With DFT (r2SCAN), we obtain for NbO(AsO4) in P4/n, #85 a ΔE(VB1–VB2) of 0.00 eV.

Calculations on AcNiReO6 in P312, #149 with r2SCAN+U yield a ⟨V_Bader⟩(Ni) of 8.7 Å³, a ⟨V_Bader⟩(Ac) of 22.6 Å³, a ⟨V_Bader⟩(Re) of 8.6 Å³ and a ⟨V_Bader⟩(O) of 14.1 Å³.